Calculated properties

formula, symmetry, case, theory, result, measured
C3I3Sb3, R-3c, at 3 GPa, rVV10, hole mass (harmonic mean over directions) 0.760 m_e, -
Ir4HgGa3, P4/mmm, -, PET-MAD-S 1.6 (machine-learned potential), formation energy -0.16 eV/atom, -
CsMg3CdSb3, Pmm2, -, MACE-MPA-0 (machine-learned potential), shear modulus (Hill average) 11.29 GPa; Young's modulus (Hill average) 29.22 GPa; Poisson's ratio (Hill average) 0.294; longitudinal speed of sound in a polycrystal 3.010 km/s; transverse speed of sound in a polycrystal 1.625 km/s; elastic Debye temperature 168.1 K, -
CoNi2Cu2Al5, P4mm, -, DFT-PBEsol, formation energy -0.48 eV/atom, -
La2Se2HF, P-6m2, -, DFT-PBEsol, electron effective mass 0.37 m_e, -
Mg3ZnSTe3, R3m, -, DFT-HSE06, volume 29.6 Å³/atom, -
Ge5SSe2Te2, R-3m, at 2 GPa, DFT-r2SCAN, change in volume -3.095 %, -
FeCo2Ga, Fm-3m, at 6 GPa, DFT-PBEsol, lattice constant a 5.611 Å; density 9.151 g/cm³; mean distance to the nearest neighbour 2.430 Å; shortest distance from Fe to its first shell of neighbours 2.430 Å; longest distance from Fe to its first shell of neighbours 2.430 Å; change in volume -2.550 %, FeCo2Ga (Fm-3m) at ambient pressure: a = 5.737 Å (298 K)